First-principles data

1. ordered Sc0.8Al0.2N (C2/m), (100) slab, 18.2 Å thick layer: DFT (PBEsol) (remark: doubtful: it includes the strain energy of another functional's geometry) surface formation energy 3.50 J/m2
2. Sc2O3 (scandium oxide) (R-3c), (10-11) slab, 6.6 Å thick layer: MACE-MPA-0 (machine-learned potential) surface formation energy 1.00 J/m2
3. NiSb2 (nickel diantimonide) (Pnnm), (010) slab, 9.6 Å thick layer: DFT (r2SCAN) (remark: doubtful: it includes the strain energy of another functional's geometry) surface formation energy 0.81 J/m2
4. corundum-type gallium oxide, (0001) slab, 9.0 Å thick layer: DFT (PBEsol) surface formation energy 1.10 J/m2
5. CaAg (Cmcm), (001) surface, 11.7 Å film: MACE-MPA-0 (machine-learned potential) surface formation energy 0.59 J/m2
6. C40 NbSi2 (P6422), (0001) surface, 6.6 Å film: DFT (r2SCAN) (remark: doubtful: it includes the strain energy of another functional's geometry) surface formation energy 2.37 J/m2
7. Fe (Fm-3m), (110) surface, 4.8 Å film: DFT (PBE) (remark: doubtful: it includes the strain energy of another functional's geometry) surface formation energy 3.14 J/m2 [experimental value: Fe (α (bcc), Im-3m): mean surface energy 2.2 J/m²]
8. CuAuSn (I4/mmm), (001) slab, 13.0 Å thick layer: DFT (PBEsol) surface formation energy 0.94 J/m2
9. Zr2Zn (I4/mmm), (100) surface, 4.9 Å film: PET-MAD-S 1.6 (machine-learned potential) surface formation energy 1.87 J/m2
10. RhPb2 (I4/mcm), (101) slab, 4.4 Å thick layer: RPBE (remark: doubtful: it includes the strain energy of another functional's geometry) surface formation energy 0.43 J/m2
11. layered hexagonal AlN (P63/mmc), (0001) surface, 6.3 Å film: DFT-LDA (remark: doubtful: it includes the strain energy of another functional's geometry) surface formation energy 1.15 J/m2
12. Tl6TeO6 (R-3), (0001) surface, 7.5 Å film: DFT (r2SCAN) (remark: doubtful: it includes the strain energy of another functional's geometry) surface formation energy 0.15 J/m2
13. Zr2GeSi3 (C2/m), (001) surface, 7.4 Å film: DFT (PBE) surface formation energy 1.32 J/m2
14. VWSi4 (C2/m), (110) slab, 5.9 Å thick layer: SevenNet-l3i5 (machine-learned potential) surface formation energy 1.82 J/m2
15. ordered Ta0.5Nb0.5Al3 (C2/m), (010) slab, 9.6 Å thick layer: rev-vdW-DF2 (remark: doubtful: it includes the strain energy of another functional's geometry) surface formation energy 2.16 J/m2
16. Co2B (dicobalt boride) (I4/mcm), (101) slab, 4.8 Å thick layer: DFT (PBEsol) surface formation energy 3.11 J/m2
17. B20 manganese monosilicide, (001) slab, 6.7 Å thick layer: BLYP (remark: doubtful: it includes the strain energy of another functional's geometry) surface formation energy 1.42 J/m2
18. B2 ruthenium monosilicide, (110) slab, 8.2 Å thick layer: DFT-LDA (remark: doubtful: it includes the strain energy of another functional's geometry) surface formation energy 2.06 J/m2
19. CoAgCu2Al6 (P3m1), (11-20) slab, 8.3 Å thick layer: DFT (PBEsol) surface formation energy 1.35 J/m2
20. Ni2GeNb (Pmmn), (100) slab, 6.0 Å thick layer: DFT (PBEsol) (remark: doubtful: it includes the strain energy of another functional's geometry) surface formation energy 2.36 J/m2
21. IrO2 (Pa-3), (001) surface, 12.2 Å film: DFT (PBE) (remark: doubtful: it includes the strain energy of another functional's geometry) surface formation energy 1.86 J/m2
22. ordered W0.5Mo0.5 (Cmmm), (010) slab, 9.0 Å thick layer: DFT (PBE) surface formation energy 3.04 J/m2
23. alpha′-Ag3In (Pm-3m), (111) surface, 4.9 Å film: LDA (VWN) (remark: doubtful: it includes the strain energy of another functional's geometry) surface formation energy 0.99 J/m2
24. BaAl4 (I4/mmm), (100) slab, 13.6 Å thick layer: DFT (r2SCAN) (remark: doubtful: it includes the strain energy of another functional's geometry) surface formation energy 0.82 J/m2
25. Si3C (R3m), (11-20) slab, 13.2 Å thick layer: Tersoff (force field) surface formation energy 0.81 J/m2
26. Co (Fm-3m), (001) surface, 3.5 Å film: DFT (PBE) surface formation energy 2.45 J/m2 [experimental value: Co (Fm-3m): mean surface energy 2.282 J/m² (high temperature, near melting point)]
27. ordered Hf0.5Ti0.5O2 (I-4m2), (100) slab, 5.9 Å thick layer: SevenNet-0 (machine-learned potential) surface formation energy 0.66 J/m2
28. AgAl5 (C2/m), (100) slab, 21.0 Å thick layer: EAM (force field) surface formation energy 0.98 J/m2
29. K4ZnAs2 (R-3m), (11-20) surface, 14.2 Å film: DFT (PBEsol) surface formation energy 0.31 J/m2
30. Cd2HgSTe2 (Imm2), (010) slab, 4.5 Å thick layer: PET-OMat-S+D3(BJ) (machine-learned potential) surface formation energy 0.32 J/m2
31. GeSiCSn (R3m), (11-20) slab, 9.4 Å thick layer: WC (remark: doubtful: it includes the strain energy of another functional's geometry) surface formation energy 1.17 J/m2
32. YAl2N3 (P21/m), (100) slab, 5.6 Å thick layer: DFT (PBE) (remark: doubtful: it includes the strain energy of another functional's geometry) surface formation energy 2.80 J/m2